crystal & space group & method & result \\
\hline
trigonal RuPtSrO$_{6}$ & No. 149 & r²SCAN & formation energy -1.40 eV/atom \\
monoclinic NbK$_{2}$Br$_{4}$F$_{2}$ & No. 12 & r2SCAN+rVV10 & formation energy -2.12 eV/atom \\
monoclinic GaBeNaCl$_{4}$ & No. 11 & r2SCAN shifted to the HSE06 gap & refractive index at 589 nm in a direction 5° from the a axis 1.81; refractive index along the b axis at 589 nm 1.83; refractive index (589 nm, nearly ⊥ ab plane) 1.85 \\
BaSr2Ag2 & P21/m & r²SCAN & interband contribution to ε$_{2}$ at 0.5 eV 46; interband contribution to ε$_{2}$ at 0.75 eV 33; interband contribution to ε$_{2}$ at 1 eV 29; interband contribution to ε$_{2}$ at 1.25 eV 24; interband contribution to ε$_{2}$ at 1.5 eV 17; interband contribution to ε$_{2}$ at 2 eV 8.6 \\